HSE06 hybrid DFT gives an N atom (bonded to 1 Si at 1.74 Å, 1 Al at 2.00 Å and 2 Ga at 2.02 to 2.05 Å; bonded to the added Si; 1.3 Å into the Al0.25Ga0.75N from the interface at the metal face (0001) of Al0.25Ga0.75N) at a Ga dangling bond (backed by three N) with Si in place of the Ga (charge +2; 1.6 Å into the Al0.25Ga0.75N from the interface at the metal face (0001) of Al0.25Ga0.75N) in a stack of SiO2 on the polar planes of Al0.25Ga0.75N (remark: one small model of the interface) an intrinsic-atomic-orbital (IAO) charge of N (ground state) of -0.96 e. HSE06 hybrid DFT predicts that an N atom (bonded to 2 Si at 1.70 to 1.73 Å and 1 Ga at 1.86 Å; 2.9 Å from the defect's centre; 1.1 Å into the amorphous Si3N4 from the interface at the metal face (0001) of Al0.25Ga0.75N) at an N dangling bond (backed by two Si and one Al) with Se in place of the N (charge 0; 1.4 Å into the amorphous Si3N4 from the interface at the metal face (0001) of Al0.25Ga0.75N) in a stack of Si3N4 on the polar planes of Al0.25Ga0.75N (remark: one small model of the interface) has an intrinsic-atomic-orbital (IAO) charge of N (ground state) of -1.07 e. HSE06 hybrid DFT predicts that an N atom (bonded to 1 Al at 1.90 Å and 3 Ga at 1.95 to 2.00 Å; 3.1 Å from the defect's centre; 1.6 Å into the Al0.25Ga0.75N from the interface at the N face (000-1) of GaN) at an N vacancy (charge 0; spin moment 1 μB; 1.6 Å into the Al0.25Ga0.75N from the interface at the N face (000-1) of GaN) in a stack of pseudomorphic Al0.25Ga0.75N/GaN(0001) (remark: one small model of the interface; the alloy is an ordered stand-in) has an intrinsic-atomic-orbital (IAO) charge of N (ground state) of -0.89 e.